Simulation summary

We ran r²SCAN on r²SCAN+rVV10 geometries on one Ar atom in amorphous SiO2 of low density (remark: not checked against measurements; the glass is a bond-switching model; in some cells the top is approximate, as no saddle converged) and found that its barrier to permeation (highest point of the easiest path through the glass, relative to the free gas, median over 5 cells) is 0.19 eV and its barrier to diffusion (highest point of the easiest path through the glass, relative to the lowest site, median over 5 cells) is 0.29 eV.
When one CO molecule in porous organosilica glass (SiCOH) with Me/Si = 2/3 (simulation cell: Si₂₇C₁₈O₄₅H₅₄) is calculated with rev-vdW-DF2 on r²SCAN+rVV10 geometries (remark: not checked against measurements; the glass is a bond-switching model; in some cells what the saddle joins is unconfirmed, or a lower path may be missing, or the top is approximate, as no saddle converged, or the gas only turns or shifts at the saddle), the barrier to permeation (highest point of the easiest path through the glass, relative to the free gas, median over 5 cells) is -0.12 eV and the barrier to diffusion (highest point of the easiest path through the glass, relative to the lowest site, median over 5 cells) is 0.10 eV.